1. Ga₄NP₂Sb (P-4m2): r2SCAN mean atomic volume 20 Å³/atom
2. HfNb2WN4 (Pmm2), +0.5% biaxial strain in the (001) plane: PBE density of states N(E) averaged over approximately EF ± 0.2 eV 0.196 states/eV per atom
3. gallium arsenide (P6₃/mmc), at 8 GPa: PBEsol volume change -8.064 %
4. GaInSSe (P-3m1), +3.6% biaxial strain in the (0001) plane, other dimensions held: HSE06@PBE calculated E_gap 0.8 eV